First-principles data

crystal & symmetry & case & functional & work function [eV] \\
\hline
Nb$_2$O$_2$F$_3$ & #15 & (001) surface, F-terminated, with O beneath & r2SCAN & 3.85 \\
Heusler Ni2MnGe & Fm-3m & (100) surface, ending in half a plane of Ni over MnGe & r2SCAN & 4.32 \\
Ta$_3$SiC$_2$ & #194 & (10$\bar{1}$1) surface, Ta-terminated, with C, Si (out of SiC), 2 Ta (out of 3 Ta), Ta, C (out of SiC) and C beneath & r2SCAN & 3.84 \\
LaCo$_4$B$_4$ & #86 & (100) surface, Co-terminated, with Co and B beneath & r2SCAN & 5.38 \\
FePt$_2$Zn & #123 & (100) surface, terminated by 2 Pt, with FeZn beneath & r2SCAN & 4.83 \\
ScMgPt$_2$Ga$_4$ & #38 & (100) surface, terminated by half a layer of MgPt, with Ga beneath & r2SCAN & 4.15 \\
TiW$_3$ & #71 & (011) surface, W-terminated, with W and W beneath & r2SCAN & 4.07 \\
Ti$_3$InN & #65 & (100) surface, Ti-terminated, with N beneath & r2SCAN & 3.81 \\
La$_2$NiCuGe$_4$ & #38 & (113) surface, Cu-terminated, with Ge beneath & r2SCAN & 3.71 \\
Cu$_2$MgGeSe$_4$ & #121 & (110) surface, Se-terminated, with 2 Cu beneath & r2SCAN & 5.66 \\
NaCl-type ScBi & - & (111) surface, terminated by half a layer of Sc, with Bi beneath & r²SCAN+rVV10 & 2.83 \\
Sr$_2$CuZnO$_2$Se$_2$ & #156 & (10$\bar{1}$1) surface, terminated by half a layer of O, with Zn beneath & r2SCAN & 5.29 \\
MgVRhIr & #99 & (101) surface, Rh-terminated, with V beneath & r2SCAN & 4.28 \\
Heusler ScCu2In & Fm-3m & (111) surface, ending in Cu over In & r2SCAN & 4.12 \\
L12 TaCo$_3$ & #221 & (111) surface, TaCo$_3$-terminated, with TaCo$_3$ beneath & r2SCAN & 4.96 \\
CaPd4Ag & F-43m & (100) surface, ending in Ag over 2 Pd & r2SCAN & 4.51 \\
YCo$_3$B$_2$ & #191 & (11$\bar{2}$0) surface, YCoB$_2$-terminated, with 2 Co beneath & r2SCAN & 3.15 \\
Tb$_3$Mn$_3$Ga$_2$Si & #189 & (10$\bar{1}$0) surface, terminated by half a layer of Tb, with Tb, Ga, Mn, TbMnSi and Mn beneath & r2SCAN & 2.83 \\
layered perovskite Sr$_2$RuO$_4$ & - & (101) surface, terminated by half a layer of Sr, with O beneath & r2SCAN & 1.76 \\
Mg$_9$InBi$_2$ & #123 & (100) surface, Mg$_3$InBi$_2$-terminated, with 6 Mg beneath & r2SCAN & 3.80 \\
MnSn$_3$ & #64 & (001) surface, Sn-terminated, with 2 Mn beneath & r2SCAN & 4.16 \\
Mg5Al7O16 & P2/m & (001) surface, ending in O over Al2O & r2SCAN & 7.29 \\
Ba$_{11}$In$_6$O$_3$ & #140 & (110) surface, Ba$_4$In$_4$-terminated, with In beneath & r2SCAN & 2.63 \\
Dy$_2$Mo$_3$Si$_4$ & #14 & (001) surface, Dy-terminated, with 2 Si beneath & r2SCAN & 3.44 \\
YCo2Si & Cmcm & (100) surface, ending in YCo2Si over YCo2Si & r2SCAN & 3.83 \\
MnIr$_2$ & #8 & (20$\bar{1}$) surface, terminated by 3 Ir, with Mn$_2$Ir beneath & r2SCAN & 5.44 \\
Sr$_2$PtGa$_3$ & #187 & (0001) surface, Sr-terminated, with PtGa beneath & r2SCAN & 2.74 \\
Sc2Mg2CuAgAu2 & P-4m2 & (101) surface, ending in half a plane of CuAg over 2 Mg & r2SCAN & 3.57 \\
Ti$_5$Te & #65 & (001) surface, Ti$_2$Te-terminated, with 3 Ti beneath & r2SCAN & 3.25 \\
Mg$_2$Ir$_5$GaB$_2$ & #127 & (100) surface, Ir-terminated, with Mg beneath & r2SCAN & 4.43 \\
PtPb$_3$Bi & #136 & (100) surface, Bi-terminated, with Pb beneath & r²SCAN+rVV10 & 4.10 \\
Hf$_3$Zn$_3$N & #227 & (111) surface, terminated by 3 Zn, with 3 Hf beneath & r2SCAN & 4.19 \\